DFT results

formula	space group	case	functional	remark	result
La6WO12	R-3	interstitial W	r2SCAN with HSE06 band edges	further charges may be stable	number of unpaired electrons per defect of charge +6 0.00; number of unpaired electrons per defect of charge +5 1; number of unpaired electrons per defect of charge +4 0.00; number of unpaired electrons per defect of charge +3 1; number of unpaired electrons per defect of charge +2 2; number of unpaired electrons per defect of charge +1 1
scheelite-type BaWO4	I41/a	F on O's site	r2SCAN with HSE06 band edges	-	number of unpaired electrons per defect of charge +1 0.00; number of unpaired electrons per defect of charge 0 1; number of unpaired electrons per defect of charge -1 0.00